Compound, Case, Functional, Remark, O 1s core-level shift (CLS) from the mean O binding energy in the pristine film [eV]
amorphous InGaZnO4 of low density (5.53 g/cm³), "O atom (neighbours Ga at 1.83 Å (which has 4 O), In at 2.03 Å (6 O), In at 2.13 Å (5 O); 3.92 Å from the defect) at interstitial H (charge -1; as H on metal; nearest metals Ga at 1.5 Å, Ga at 2.5 Å, Ga at 2.6 Å, Zn at 3.2 Å and Ga at 3.4 Å)", r2SCAN ΔSCF, "not checked against measurements; a learned potential made the glass; usually not the lowest form at this charge; includes a lasting rearrangement of the glass; without the cell's charged background, about 0.2 eV higher per unit of positive charge", -0.29
amorphous indium gallium zinc oxide with an atomic ratio of In:Ga:Zn = 1:3:2, "O atom (neighbours Ga at 1.87 Å (which has 4 O), Zn at 1.90 Å (4 O), Zn at 1.96 Å (4 O), Zn at 1.98 Å (4 O)), defect-free, quenched sample 1", LAK ΔSCF on r2SCAN geometries, not checked against measurements; a learned potential made the glass, -0.02